Simulation summary

With GGA-PBEsol, we obtain for a sheet of Sn2GeSi3P6 an energy of mixing from GeSiP2 and SnSiP2 as such sheets of 5.967 meV/atom.
With PBE+D3(BJ), we obtain for a 2D form of Sn5GeSi6P12 (remark: doubtful: it includes the strain energy of another functional's geometry) an energy of mixing from GeSiP2 and SnSiP2 as such sheets of 2.799 meV/atom.